Formula; Case; Method; Remark; E_a,des of the gaseous product at 250 °C (Arrhenius) [eV]; log10 of the rate coefficient for desorption of the gaseous product in s⁻¹ at 250 °C
OH-terminated amorphous SiO2 (4.1 OH nm⁻²); "reaction [C7H5O2]* + HfCl4 → Cl* + [C7H5O2]HfCl3 at a full inhibitor layer of benzoic acid (bound by PhCOOH + OH* → C7H5O2* + H2O; 3.4 per nm²), at a gas pressure of 10 Pa, in a 1.45 nm² simulation cell"; transition-state theory on HSE06-D3(BJ)//r2SCAN+rVV10; "not checked against measurements; one patch of a glass that a learned potential made; the slab has a lower form; with estimated vibrations"; 0.88; 11.1
OH-terminated amorphous HfO2 (6.7 OH nm⁻²); reaction OH* + OctSH → C8H17S* + H2O (OctSH = 1-octanethiol), at a gas pressure of 10 Pa, in a 2.39 nm² simulation cell; transition-state theory on ωB97M-V//r2SCAN+rVV10; "not checked against measurements; one patch of a glass that a learned potential made"; 0.84; 8.6